Simulation summary

compound & space group & system & theory & result \\
\hline
CuFeSe2 & P-42m, no. 111 & neutral antisite Fe on the Cu sublattice (Fe(Cu)) (10-fold site), vs. pure elements, 32 atoms/cell & DFT (PBEsol) & energy of formation -0.2 eV \\
ω-Ti & - & - & DFT-LDA & electronic DOS in a window of about ±0.4 eV centered on the Fermi energy 1.111 states/eV per atom \\